[DFT (r2SCAN)] orthorhombic Al4AuNiY2 [Amm2]: abs(C_Q) for Au = 208 MHz, highest NQR transition frequency for Au = 104 MHz
[DFT (r2SCAN)] tetragonal AuGa3Ge4Sr2 [P-4m2]: abs(C_Q) for Au = 98.5 MHz, highest NQR transition frequency for Au = 49.2 MHz
[r2SCAN+rVV10] monoclinic AuKPSSe2 [C2/m]: abs(C_Q) for Au = 629 MHz, highest NQR transition frequency for Au = 315 MHz
[DFT (r2SCAN)] Ba2Sr3Au2 [C2/m]: abs(C_Q) for Au = 125 MHz, highest NQR transition frequency for Au = 66.2 MHz
[DFT (r2SCAN)] LaNi2Ir [R-3m]: abs(C_Q) for Ni = 2.06 MHz, highest NQR transition frequency for Ni = 1.03 MHz, V_zz(Ir) = 17.1 ×10²¹ V/m², asymmetry parameter η of the Ir EFG tensor = 0.00, abs(C_Q) for Ir = 338 MHz, highest NQR transition frequency for Ir = 169 MHz
[DFT (r2SCAN)] BaIrZn2Ge [P4/mmm]: abs(C_Q) for Ir = 96.7 MHz, highest NQR transition frequency for Ir = 48.3 MHz
[DFT (r2SCAN)] Ta14NbIr [Cmmm]: abs(C_Q) for Ir = 66.1 MHz, highest NQR transition frequency for Ir = 35.6 MHz
[DFT (r2SCAN)] SrPd4Au2 [I4/mmm]: abs(C_Q) for Au = 99.8 MHz, highest NQR transition frequency for Au = 49.9 MHz